Simulation summary

- Be2HgZnTeSe3 (Cm, No. 8), +1.6% biaxial strain in the (001) plane, other dimensions held: HSE computed Eg (direct) 1.402 eV
- Ca2CdTe3 (Immm, No. 71), on the lattice of Ca2MgTe3: r²SCAN electron effective mass m* 0.77 m_e
- Tl2AsBi (I-42d, No. 122), +2.4% biaxial strain in the (110) plane, other dimensions held: SG4 D(E) averaged from about 0.2 eV below to about 0.2 eV above EF 0.206 states/eV per atom
- Co2PdFe9 (P4/mmm): EAM (force field) bulk elastic modulus 181 GPa
- Y4N3 (R-3m, No. 166), at 4 GPa: GGA-PBEsol D(E) averaged from about 0.2 eV below to about 0.2 eV above EF 0.220 states/eV per atom
- LiHfRhSn (F-43m, No. 216): LDA bulk elastic modulus 152 GPa
- Y2Ga4ScAlN8 (Amm2), -3% uniaxial strain along [001]: DD-r2SCANH computed Eg (direct) 3.147 eV, median energy of optical excitations 7.661 eV
- Rh3Ni3Cu (Cm, No. 8): r²SCAN density 10.58 g/cm3, mean nearest-neighbour (NN) spacing 2.544 angstrom, cell parameter a 8.542 angstrom, lattice parameter b 2.627 angstrom, cell length c 7.697 angstrom, interaxial angle β in the conventional cell 94.86 °
- Ca4Hf3TiO11 (Pm, No. 6): MACE-MPA-0 (machine-learned potential) volume 13.7 Å³/atom
- NaRa2ReO6 (Fm-3m): GGA-PBEsol volume 14.7 Å³/atom
- FrKLuAgCl6 (F-43m, No. 216): RS-DDH computed Eg (direct) 6.782 eV, median energy of optical excitations 12.31 eV
- Y3Sb2Te (P-3m1, No. 164): GGA-PBEsol bulk elastic modulus 65 GPa